| Compound | Space group | Case | Theory | Remark | Result | expt. |
|---|---|---|---|---|---|---|
| orthorhombic Ba2InGa3 | Fmmm | neutral In vacancy defect, 24-atom cell, chemical potentials of the pure elements | r²SCAN+D3(BJ) | - | E_f 1.72 eV | - |
| tetragonal V5IrGa2 | I4/mmm | - | DFT-HSE06 | doubtful: it includes the strain energy of another functional's geometry | E_f -0.28 eV per atom | - |
| orthorhombic BaCaCdPAs | Cmc21 | (110) facet, film 12.7 angstroms in thickness | DFT-HSE06 | - | computed direct gap Eg,dir 1.406 eV | - |
| trigonal Nb4W3C3N4 | P3m1 | As-on-N substitution (site 4 of 4), 8.33% As substitution | DFT-PBEsol | - | density of states within about 0.4 eV of the Fermi energy 0.209 states/eV per atom | - |
| Sn2Ge3STe4 | Cm | - | DFT-PBEsol | - | electron band mass 0.25 mₑ | - |
| hcp Fe | - | substitutional Al, 1/36 substitution | DFT-r2SCAN | doubtful: the cells may be in different spin or electronic states, so their differences needn't come from the stated change | total magnetization of the cell 89.44 μ_B | - |
| chalcopyrite-type ZnGeP2 | - | Au-on-Ge substitution, 1/8 substitution | PBEsol+U | - | computed largest gap near EF 0.642 eV; computed E_LUMO − E_HOMO 0.000 eV | undoped ZnGeP2 (chalcopyrite, I-42d): band gap = 2.2 eV (0 K, direct) |
| SrFeRhAs2 | I-4m2 | - | DFT-HSE06 | - | density of states within about 0.2 eV of the Fermi energy 0.298 states/eV per atom | - |
| tetragonal SrCa2Zn2 | I4/mmm | - | DFT-HSE06 | - | computed electronic band gap 0.00 eV | - |
| orthorhombic ZnAg2SiS4 | Fmm2 | - | DFT-HSE06 | doubtful: a label or description may not fit the structure that was computed | unit-cell edge length a 7.478 angstrom; lattice constant b 7.480 angstrom | - |
| monoclinic Hg2Zn3S4Se | Cm | - | DFT-HSE06 | - | computed direct gap Eg,dir 1.637 eV | - |
| trigonal Pb5SnS3Se3 | P3m1 | - | M06-SX | - | computed largest gap near EF 0.714 eV; computed E_LUMO − E_HOMO 0.714 eV | - |